Formula  Symmetry  Case  Method  Remark  Result
Ti2WGe2  P4/mbm  (100) surface, 13.2 Å film  r²SCAN  -  surface energy 2.34 J m⁻²
MgCuP  P63mc  -  SCAN+rVV10  -  hole effective mass (harmonic mean over directions) 0.251 m_0
HfAg3S4  P-43m  neutral S monovacancy, supercell of 32 atoms  r²SCAN  -  DOS near EF (about ±0.4 eV) 0.503 states/eV per atom
Ti2Co6B  Fm-3m  -  r²SCAN  doubtful  cell volume per atom 10.8 Å³/atom
IrSbP  P21/c  (010) surface, 6.2 Å slab  sX-LDA  -  computed direct band gap 0.806 eV
Cd2ZnSe3  Cmc21  (110) surface, 8.2 Å film  r²SCAN  -  electron affinity (EA) 3.98 eV
SrPt3Al2  P6/mmm  Si at the Al position, with 8.33% silicon  MS-PBEl  -  DOS near EF (about ±0.4 eV) 0.290 states/eV per atom
AlBNP  P3m1  (11-20) surface, 7.9 Å film  r²SCAN  -  electron affinity (EA) 3.25 eV
Tl2ZrBr6  C2/m  (110) surface, 11.9 Å slab  HSE  doubtful: the cells may differ in a second way, such as a distortion that only some of them made, so their differences needn't come from the stated change  slab thickness between the outermost nuclei 9.316 angstrom
ordered ZnAl1.5Ga0.5Se4  R-3m  -  MACE-MPA-0+D3(BJ) (machine-learned potential)  -  cell volume per atom 21.0 Å³/atom
CoTi2S4  C2/m  -  PBEsol+DMFT  -  largest long-lived d-shell local moment in the paramagnetic state 0.639 μ_B; max. instantaneous d moment 1.536 μ_B; quasiparticle mass renormalisation 1.775
NbCoCuIn  F-43m  Ru substituting for Co, 1 in 8  MACE-MPA-0 (machine-learned potential)  -  ΔE_sub -0.01 eV
Zr4PtAg  P4/mmm  Cu at the Pt position, 1 out of 4  vdW-DF3-opt1  -  DOS near EF (about ±0.4 eV) 0.705 states/eV per atom
InGa2N3  Pmn21  Pb at the In position, 1 out of 4  SevenNet-0 (machine-learned potential)  -  ΔE_sub 1.68 eV
Mo8Ru  I4/mmm  neutral Ru-on-Mo antisite defect (next to 8 Mo), supercell of 27 atoms  r2SCAN+SOC  -  DOS near EF (about ±0.4 eV) 0.863 states/eV per atom
TaCoCuAl  F-43m  Rh at the Co position, 1 out of 8  r²SCAN  -  length of lattice vector a 5.980 angstrom; doped-site bond distance d_avg, averaged over the 8 nearest neighbours 2.643 angstrom; volume change per atom 1.129 %
Ti6RhCu  I4/mmm  (100) surface, 6.4 Å slab  HSE  -  work function Φ 4.02 eV
Ta8Zn  I4/mmm  -  PET-OMat-S (machine-learned potential)  -  c44 71.05 GPa; Poisson's ratio (Voigt–Reuss–Hill average) 0.376
L12 Pt3Sn  Pm-3m  -  r2SCAN+SOC  -  DOS near EF (about ±0.4 eV) 0.332 states/eV per atom
Ba2ZnO3  C2/c  -  TM  doubtful: it includes the strain energy of another functional's geometry  formation energy from the elements -2.33 eV atom⁻¹
SrSn2Te3  Pmc21  In at the Sn position (6-fold site), 1 out of 8  r²SCAN  -  length of lattice vector a 4.367 angstrom; b 11.88 angstrom; cell parameter along the c axis 7.880 angstrom; doped-site bond distance d_avg, averaged over the 6 nearest neighbours 3.269 angstrom; volume change per atom -1.035 %
RbAgZnS2  Cmme  -  GGA-PBEsol  -  cell volume per atom 24.4 Å³/atom
CaMg3Cu3  P63/m  (0001) surface, 4.2 Å slab  r2SCAN+D3(BJ)-ATM  -  surface energy 1.04 J m⁻²
LiNbO3-type ZnSnO3  R3c  -  PET-MAD-S 1.6 (machine-learned potential)  -  K0 189 GPa
Y8O3N  C222  -  r²SCAN  -  ρ 5.267 g/cc; average distance from each atom to its closest neighbor 2.384 angstrom; length of lattice vector a 6.736 angstrom; b 10.74 angstrom; cell parameter along the c axis 6.737 angstrom; average nearest-neighbor distance around O (CN = 6) 2.431 angstrom
Hf2WTiC4  R3m  (11-20) surface, 6.3 Å slab  r²SCAN  -  surface energy 3.33 J m⁻²
Na3NpO4  Fmmm  N at the O position (site 2 of 3), 1 out of 16  GGA-PBEsol  -  ΔE_sub 3.51 eV
TaCo3  I4/mmm  Mo at the Ta position, with 12.5% molybdenum  PBEsol+DMFT  -  largest long-lived d-shell local moment in the paramagnetic state 0.450 μ_B; max. instantaneous d moment 1.753 μ_B
Y2ZnIn  -  (110) film, about 8 Å thick, with Al for the outermost In  GGA-PBEsol  -  DOS near EF (about ±0.2 eV) 0.862 states/eV per atom
Ga4Se3S2  C2/m  -  GGA-PBEsol  -  cell volume per atom 19.8 Å³/atom
ordered Hf0.75Zr0.25TiAs  Amm2  -  r²SCAN  -  ρ 8.916 g/cc; average distance from each atom to its closest neighbor 2.697 angstrom; length of lattice vector a 5.311 angstrom; b 5.311 angstrom; cell parameter along the c axis 14.76 angstrom; average nearest-neighbor distance around Zr (CN = 5) 2.766 angstrom
VMo8  I4/mmm  (100) surface, 9.3 Å slab  AM05  -  work function Φ 3.54 eV